Simulation summary

crystal & symmetry & case & functional & result \\
\hline
cubic GaAs & F$\bar{4}$3m, cubic & fully relaxed (111)[1$\bar{1}$0] shear deformation & r2SCAN & strain normal to the shear plane at 1.4% shear strain 0.0 %; strain normal to the shear plane at 3.5% shear strain 0.0 %; strain normal to the shear plane at 7% shear strain 0.1 %; strain normal to the shear plane at 10.5% shear strain 0.2 %; strain normal to the shear plane at 14% shear strain 0.3 %; strain normal to the shear plane at 17.5% shear strain 0.4 % \\
Ge & Fd$\bar{3}$m, cubic & ordered alloy with selenium at a site fraction x = 1/16 on the germanium sublattice, electrically neutral F$\bar{4}$3m cell of Ge$_{15}$Se, shear loading along [11$\bar{2}$] on (111), fully relaxed apart from the imposed shear & r2SCAN & strain normal to the shear plane at 21% shear strain 1.2 %; strain normal to the shear plane at 24.5% shear strain 1.0 %; strain normal to the shear plane at 28% shear strain 0.8 %; strain normal to the shear plane at 31.5% shear strain 0.5 %; strain normal to the shear plane at 35% shear strain 0.2 %; strain normal to the shear plane at 35.9% shear strain 0.1 % \\